Formula	Method	Remark	n-SBH [eV]	p-SBH [eV]
PrH2(110) contact to RuAs2(010)	r2SCAN+rVV10 with HSE06 band edges	this method failed a lab check: a barrier's change between two metals on one substrate; 4f levels left out	0.00	1.00
Er3Si5/Si(110) Schottky contact, with S segregated at the interface	r2SCAN with HSE06 band edges	this method failed its lab check; 4f levels left out	0.35	0.77